2H-tungsten disulfide, two-dimensional crystal, layer number N = 1 by vdW-DF2 -> harmonic average of the effective mass of holes over crystal directions 1.969 m_0
ZrS2 (Pca21) by DFT (PBEsol) -> harmonic average of the effective mass of holes over crystal directions 0.364 m_0
Cs5RbCl6 (P-3m1) by r2SCAN meta-GGA (remark: doubtful) -> harmonic average of the effective mass of holes over crystal directions 6.346 m_0
Cs3P2BrCl8 (C2/m) by r2SCAN meta-GGA -> harmonic average of the effective mass of holes over crystal directions 0.958 m_0, ΔH_mix relative to Cs3P2Cl9 (P-3m1) and Cs3P2Br9 (P-3m1) 1.161 meV atom⁻¹
BiSb5Te9 (Cm), two-dimensional crystal, layer number N = 1 by DFT-LDA -> harmonic average of the effective mass of holes over crystal directions 0.673 m_0
YScAl2O6 (R32) by revPBE -> harmonic average of the effective mass of holes over crystal directions 0.956 m_0
Sb2OTe2 (C2/m), two-dimensional crystal, layer number N = 1 by PBEsol+D3(BJ) -> harmonic average of the effective mass of holes over crystal directions 0.506 m_0
MoTeSe (C2/m), sheet, 2 layers by DFT-LDA -> harmonic average of the effective mass of holes over crystal directions 3.648 m_0
Mo2SSe2Te (P21/m), sheet, 1 layer by r²SCAN+D3(BJ) -> harmonic average of the effective mass of holes over crystal directions 0.630 m_0
ScGaAl2O6 (R3) by r2SCAN meta-GGA (remark: doubtful) -> harmonic average of the effective mass of holes over crystal directions 4.403 m_0
NaLi2Sb (P63mc) by DFT-LDA -> harmonic average of the effective mass of holes over crystal directions 0.411 m_0, largest normal-mode wavenumber at the simulation cell's Brillouin-zone center 363.5 1/cm, ΔH_mix relative to Na3Sb (P63/mmc) and Li3Sb (P63/mmc) 26.22 meV atom⁻¹, G_Hill 20.05 GPa, Young's modulus E in the Hill approximation 48.64 GPa, Voigt-Reuss-Hill Poisson ratio ν_VRH 0.213
GaSc2AlO6 (R3) by DFT-LDA (remark: doubtful) -> harmonic average of the effective mass of holes over crystal directions 2.485 m_0